Calculated properties

DFT (LDA) run on Ga2PSb [P1], neutral Ga vacancy (site 5 of 6), 24-atom cell, from the pure elements (remark: doubtful: it includes the strain energy of another functional's geometry) finished: energy of formation = 2.64 eV
DFT (r2SCAN) run on AuSnBi [P3m1], lithium at the tin position, substitution level 1/9 (remark: doubtful) finished: electronic density of states near the Fermi level (within about 0.4 eV) = 0.506 states/eV per atom
HISS run on Ce3YRh4P4 [C2] finished: electronic density of states near the Fermi level (within about 0.4 eV) = 0.478 states/eV per atom
DFT-PBEsol run on MgZrSn [P4/nmm], (100) surface, 10.2 Å film finished: workfunction = 3.89 eV
DFT (r2SCAN) run on Li4TaNbV2S8 [Imm2] finished: average nearest-neighbor distance around Ta (CN = 6) = 2.479 angstrom
DFT (r2SCAN) run on Mg2CdZnO4 [P4/mmm], neutral oxygen vacancy (next to 4 Cd and 2 Zn), 32-atom cell, chemical potentials of the pure elements finished: energy of formation = 3.24 eV
DFT (r2SCAN) run on In2AlN3 [Cm], neutral copper at an interstitial site, 36-atom simulation cell finished: greatest distance moved by any host atom = 0.688 angstrom
mBEEF run on Ti3Te2 [I4/mmm], neutral tellurium on the titanium site (9-fold site), 45-atom simulation cell finished: electronic density of states near the Fermi level (within about 0.4 eV) = 0.721 states/eV per atom
r²SCAN+SOC run on V2Ir3Zn [P4/mmm], (101) surface, 10.7 Å film finished: electronic density of states near the Fermi level (within about 0.2 eV) = 0.752 states/eV per atom
r²SCAN+D3(BJ)-ATM run on Rb2LiAlH6 [P-3m1], neutral fluorine at an interstitial site, 60-atom simulation cell finished: net μ_spin per cell = 1 μB, maximum site-projected spin moment = 0.040 μB
HSE12s run on ScHf5C6 [C2/m], (010) surface, thickness t = 9.8 Å (remark: doubtful: it includes the strain energy of another functional's geometry) finished: surface energy σ = 3.79 J m⁻²
N12 run on Ti4N3 [I4/mmm], neutral nitrogen vacancy (site 1 of 2), Ti-rich environment, 35 atoms per supercell (remark: doubtful: it includes the strain energy of another functional's geometry) finished: energy of formation = 0.23 eV